Crystal & System & Theory & Remark & Change in standard Gibbs free energy at 25 °C [kJ/mol] \\
\hline
aqueous conversion of [Hg(C2H7NO)2]²⁺ (roughly seesaw, singlet, ligand bound by 2 alcohol OH and 2 amine N, protonated at coordinated alcohol O ×2) to [Hg(C2H7NO)2(H2O)2]²⁺ (seesaw, singlet, ligand bound by 2 amine N, protonated at alcohol O ×2) & balanced by liquid water; ligand, in any protonation state: ethanolamine & PBE0-D3(BJ)/SMD//B3LYP-D4 with no outer waters & not checked against measurements & 25.9 \\